DFT results

freestanding (01-12)-oriented α-Al2O3 (corundum structure, R-3c) film 8 cation layers thick, orientation given in the axes of a 4.8 × 4.8 × 13.0 Å cell, both faces clean
functional: r2SCAN+rVV10
remark: not checked against measurements
in-plane surface stress τ in the direction of the 4.75 Å cell vector (positive in tension): 0.00 N/m
surface stress f⊥ (perpendicular to the 4.75 Å cell edge, positive for tension): 1.60 N/m
absolute in-plane shear surface stress parallel to the 4.75 Å cell edge: 0.00 N/m